Calculated properties

wurtzite gallium nitride, gallium monovacancy, total magnetic moment 0 μB for q = +1 and 1 μB for q = 0, metastable configuration at q = 0 | DD-r²SCAN (remark: the spin is unsure; may be a broken-symmetry spin state; such barriers missed their lab check, and real ones can be far lower) | Marcus barrier height for hole trapping at the defect with charge 0: 0.09 eV
Sc-doped monoclinic Hf0.5Zr0.5O2 (P21/c) with 6.25% of cation sites doped, charge-compensating O vacancies on 1.56% of O sites and uncompensated O vacancies on a further 3.12%, zero stress, one Hf15Zr15Sc2O61 special quasirandom structure (SQS) | r²SCAN+rVV10 | effective coordination number of Sc: 5.7 | average bond distance of Sc to its bonded neighbors: 2.113 Å | effective coordination number of Hf: 6.3 | average bond distance of Hf to its bonded neighbors: 2.119 Å | effective coordination number of Zr: 6.5 | average bond distance of Zr to its bonded neighbors: 2.136 Å
rutile tin dioxide, magnesium substitutional on tin, defect charge of -2 | r²SCAN | Mg–O interatomic distance (2 closest O neighbours): 2.08 Å | Mg–O stretching force constant for the 2 nearest O neighbors: 2.3 eV/Å² | 3rd to 6th shortest Mg–O interatomic distance: 2.09 Å | radial force constant per pair for the 3rd to 6th shortest Mg–O distances: 2.0 eV/Å²
clean GaAs(110), reaction N (adatom) + As (top layer) → N (top layer) + As (adatom) (an adatom's exchange into the top layer), 1.35 nm² cell | rev-vdW-DF2//r²SCAN+rVV10 (remark: not checked against measurements) | energy change of the reaction: -0.69 eV
α-Al2O3 (surface orientation (0001), no adsorbates), ordered monolayer of the carboxylic acid C9H18O2 (R-COOH → RCOO* + H*, R = octyl, H* on a surface anion) | optB88-vdW on rev-vdW-DF2 geometries (remark: not checked against measurements; a small difference, which magnifies errors) | ΔE per added molecule (2.56 → 3.41 molecules/nm², ΔE < 0 favorable): -3.6 eV | ΔE per added molecule (3.41 → 5.11 molecules/nm², ΔE < 0 favorable): -2.9 eV
the gas-phase reaction BH2(vinyl) → BH + C2H4 | PBE0-D3(BJ) (remark: not checked against measurements; the saddle lies below the separated products) | Δ‡H at 298 K (one step): 219.1 kJ mol⁻¹ | entropy of activation at 298 K and 1 bar (one step): -6 J/(mol K)
clean Si0.5Ge0.5(001)-2×1, reaction AsH3(g) → AsH2* + H* (dissociative adsorption) at the two atoms of one dimer (bare Si and bare Si), 2.46 nm² cell | RPBE//r²SCAN+rVV10 (remark: not checked against measurements; one random arrangement of the alloy) | E_ads of the unreacted molecule (negative = bound): -0.45 eV | ΔE_rxn from the separated reactants to the product: -1.77 eV
porous organosilicate glass (SiCOH) with a CH3:Si ratio of 2:3 (Si27C18O45H54 model), reaction Si-O + H2O → Si-OH + H-O of one molecule with one Si-O bond, scission of a representative 1.63 Å bond, with 3 O and 1 C around the attacked silicon and 2 Si subtending 133° at the leaving oxygen | transition-state theory on r²SCAN+rVV10 (remark: not checked against measurements; the glass is a bond-switching model; may be several orders of magnitude too high; no tunnelling or back reaction) | base-10 logarithm of the unimolecular rate constant in s⁻¹ for reaction of the pre-reactive complex at 25 °C: -16.4 | log10 of the reaction rate per bond in s⁻¹ at 25 °C, in equilibrium with the gas at 1 bar: -18.3
fluorinated silicate glass (SiOF) containing 7 at.% F (Si36F8O68 cell), reaction Si-O + HCl → Si-Cl + H-O of one molecule with one Si-O bond, for the bond with the lowest-lying transition state identified | rev-vdW-DF2 on r²SCAN+rVV10 geometries (remark: barely checked against measurements; the glass is a bond-switching model; probably about 0.2 eV too low, to judge by coupled cluster on molecules) | E_TS − E(lowest state of the molecule beside the bond): 1.26 eV
oxygen vacancy (V_O) close to the interface between amorphous Al2O3 and amorphous InGaZn4O7, d = 5.0 Å from interface 2 into a-InGaZn4O7, first shell 1 Ga / 3 In / 1 Zn | r²SCAN (remark: one site in one model; not converged with the cell's size; a lower structure may be missing; the same calculation in HSE06 missed its lab check) | Hubbard U of the defect level, U_eff, with q = +1 as the middle charge state: -0.06 eV
vanadium trialuminide (I4/mmm), TiAl3-type (D0_22), 0.2 at.% V-rich | r²SCAN + dilute-defect thermodynamics (remark: this method missed its lab check on diffusion in compounds; uses lower magnetic states in which it wasn't relaxed) | Q_eff ∥ c (300 °C, Al antisite-vacancy pair, formation + migration): 10.40 eV | Q_eff ∥ c (300 °C, V antisite-vacancy pair, formation + migration): 2.74 eV
wurtzite AlN with Gd on 16.7% of the cation sites, stress-free, one quasi-random Al40Gd8N48 cell, uniform polarization reversal through the layered hexagonal structure | r²SCAN (remark: the same calculation in r2SCAN+rVV10 missed its lab check; real films switch at far lower fields) | intrinsic coercive field from the maximum slope of the switching path, forward: 34.0 MV/cm | intrinsic switching field from the maximum slope of the energy path, backward: 32.8 MV/cm
amorphous In-Ga-Zn-O (In:Ga:Zn = 1:3:6), H atom (of a hydroxyl; nearest O at 0.974 and 2.01 Å; its O has Zn at 2.04 Å (which has 5 O), Zn at 2.05 Å (4 O), Ga at 2.11 Å (5 O)) at interstitial H (charge -1; as a hydroxyl; nearest metals Zn at 2.5 Å, Zn at 2.6 Å, Zn at 2.7 Å, Ga at 2.8 Å and Ga at 2.8 Å) | r²SCAN (remark: such values missed their lab check, which had only other elements; a learned potential made the glass; metals trap two of the electrons, and in HSE06 such forms are almost never as stable as charge +1) | ²H NMR quadrupolar coupling parameter C_Q: 0.271 MHz | electric field gradient asymmetry parameter: 0.02
Al3Lu (Pm-3m), lutetium interstitial | r²SCAN (remark: this method missed its lab check on diffusion in compounds; its lowest form is Lu on Al's site plus Al interstitial; a lower path may exist) | E_m: 0.65 eV | sum of defect formation energy and migration barrier, stoichiometric crystal at 300 °C: 4.38 eV | migration barrier E_m (reference: lowest metastable intermediate on the minimum-energy path): 0.61 eV
beta-ditantalum hydride (C222), structure optimized with r2SCAN, axes chosen so that c > b > a | HSE06 + Boltzmann transport with a constant mean free path (remark: the same calculation in r2SCAN missed its lab check) | apparent Hall density at T = 295 K based on the magnitude of the average R_H: 3.45 ×10²² cm⁻³ | μ_H/λ at 295 K (mean free path λ in nm): 1.92 cm² V⁻¹ s⁻¹
the reaction CH3N* → CH3* + N* on Si-terminated CoSi2(111) | RPBE//rev-vdW-DF2 (remark: not checked against measurements; the surface itself rearranges) | reaction energy E_rxn, non-interacting separate adsorbates: 0.48 eV
gaseous AlH2(C2H5) | ωB97X-D3(BJ) | magnitude of the dipole moment: 0.80 D
gas-phase reaction POCl3 + NH3 → POCl2(NH2) + HCl | ωB97M(2)//PBE0-D3(BJ) (remark: not checked against measurements) | 298 K reaction enthalpy: -26.6 kJ mol⁻¹
low-density amorphous structure of InGaZnO4 at 4.75 grams per cubic centimetre, In atom (neighbours O at 2.02, 2.07, 2.12, 2.19 and 2.35 Å; nearest metal Zn at 3.11 Å; 3.92 Å from the defect) at an O vacancy (charge +1; the missing O was bonded to 1 In, 2 Ga and 1 Zn; nearest metals Ga at 1.9 Å, Ga at 2.1 Å, In at 2.3 Å, Zn at 2.5 Å and Ga at 2.9 Å) | HSE06 on r²SCAN geometries (remark: a learned potential made the glass; this form is never the stable one in HSE06) | s-orbital spin population in the atom's PAW sphere: 0.005 electrons | α minus β p-electron population in the atom's PAW sphere: 0.001 electrons | spin-up minus spin-down d occupation in the atom's PAW sphere: 0.000 electrons
Al in place of one Ir atom 4.4 Å below the Al/Ir-terminated IrAl(110) surface | RPBE on rescaled rev-vdW-DF2 geometries (remark: the same calculation in rev-vdW-DF2 missed its lab check on pure metals) | Al-for-Ir substitution energy vs. solid aluminum and iridium: 1.80 eV
CsCl-type NiAl(110) with a thin melt-quenched Ru overlayer, layer loading 34 atoms per square nanometre, mean of 2 model structures, 93 Å² cell in plane | r²SCAN (remark: a learned potential made the layer; the samples are probably one ordered structure) | mean length of the Al–Ru bonds joining the added atoms to the substrate: 2.79 Å | mean length of the Ni–Ru bonds joining the added atoms to the substrate: 2.60 Å
hydroxylated (0001) surface of wurtzite ZnO with 5.6 bridging OH groups per nm², surface O atom (bonded to H and Zn, and to Sn of the adsorbate; donating an H bond to O; 0.5 Å above the adsorbate-free surface's top heavy atom) beside the adsorbed product of the step O-H* + Sn(NMe2)4 → O-Sn(NMe2)3* + HNMe2, θ = 0.92 nm⁻² | r²SCAN on r²SCAN+rVV10 geometries (remark: the slab has an unscreened polarization field; the product may have lower forms) | ground-state q_Bader(O): -1.33 e | final-state Bader charge of O, including the core-hole charge: -0.85 e
P_Mo in the outermost atomic layer of Mo(100) | r²SCAN+rVV10 on rescaled rev-vdW-DF2 geometries (remark: the same calculation in rev-vdW-DF2 missed its lab check on pure metals; metastable, as the impurity lies lower away from the site) | substitutional impurity formation energy (μ_P set by gaseous PH3 minus 3/2 H2, μ_Mo by bulk solid Mo): -2.42 eV | segregation energy relative to the equivalent site 4.6 Å below the surface (negative if this site is favored): -2.75 eV
gas-phase ligand-exchange reaction PtCl2(CO)2 + AlH3 → PtHCl(CO)2 + AlH2Cl | PW6B95-D3(BJ)//ωB97X-D3(BJ) (remark: not checked against measurements) | ΔH_r(T = 298 K): -138.5 kJ mol⁻¹